Simulation summary

MgTiN2 (I41/amd) was studied in DFT (LDA), where its heat of formation equals -1.68 eV per atom.

RbAlBr3Cl3 (P1) was studied in r²SCAN+D3(BJ)-ATM (remark: doubtful: it includes the strain energy of another functional's geometry), where its heat of formation equals -1.48 eV per atom.

ScHf3Nb2 (P-62m) was studied in MACE-MPA-0 (machine-learned potential), where its heat of formation equals 0.11 eV per atom.

Within DFT-HSE06, Mg2CuInSe4 (Cm) is found to have a heat of formation of -0.98 eV per atom.

Within DFT-r2SCAN, ZrNiSi4 (R-3m) is found to have a heat of formation of -0.41 eV per atom.

Within r²SCAN+rVV10+SOC, Cu4Zn2Si2Se5S3 (P1) (remark: doubtful: it includes the strain energy of another functional's geometry) is found to have a heat of formation of -0.56 eV per atom.

Ag5InGe (P4/mmm) was studied in mBEEF (remark: doubtful: it includes the strain energy of another functional's geometry), where its heat of formation equals 0.02 eV per atom.

CaCuRuSi2 (I-4m2) was studied in rSCAN (remark: doubtful: it includes the strain energy of another functional's geometry), where its heat of formation equals -0.53 eV per atom.

ZrCu4ZnAl2 (P4/mmm) was studied in MACE-MPA-0 (machine-learned potential), where its heat of formation equals -0.23 eV per atom.

BeZn3S2Se2 (R3m) was studied in DFT-r2SCAN, where its heat of formation equals -0.93 eV per atom.

Within DFT-HSE06, MgPd2Ga (Cmcm) is found to have a heat of formation of -0.86 eV per atom.

ZrTiS4Br4 (C2) was studied in DFT (LDA) (remark: doubtful: it includes the strain energy of another functional's geometry), where its heat of formation equals -1.35 eV per atom.